DFT results

Crystal & Case & Theory & Remark & Stable charge q for E_V ≤ E_F ≤ E_C of Ge [e] \\
\hline
a Ge dangling bond (backed by three Ge) with added F near the interface of GeO2 on Ge(001) (model 2) & 2.3 Å into the Ge from interface 1 & HISS & one site in one model; shallow levels aren't counted; a lower structure may be missing & 0.00 \\
interstitial H in the HfO2/Ge(001) interface region & interface 2, lower Ge (001) face/HfO2, 2.3 Å on the Ge side, 2 Ge coordination for charge +1, 1 Ge coordination for charge -1 & r²SCAN & one site in one model; shallow levels aren't counted; its depth differs with its charge & -1 \\
interstitial H near the interface of Al2O3 on Ge(001) & 0.0 Å into the amorphous Al2O3 from interface 2, the lower (001) face of Ge against Al2O3, bonded to 1 O at charge +1, bonded to 1 Ge at charge -1 & HSE & one site in one model; shallow levels aren't counted & 1 \\